First-principles data

PBE+D3(BJ) predicts that TaWS4 [Cm] has a volume per atom of 18 Å3/atom. PBE+D3(BJ) predicts that Sb4Se3S3 [Pmn21] (-2.4% biaxial strain in the (010) plane, other dimensions held) has an average nearest-neighbor distance of 2.610 angstrom, a minimum distance from Se to its nearest neighbors of 2.649 angstrom and a largest Se–ligand distance in the first coordination shell of 2.980 angstrom.